Simulation summary

formula & symmetry & functional & effective static dielectric constant seen by a point charge \\
\hline
cubic Ti₃Sr₄GeO₁₂ & #229 & r²SCAN & 146.4 \\
Li2BaCaH6 & Cm & PBEsol & 25.5 \\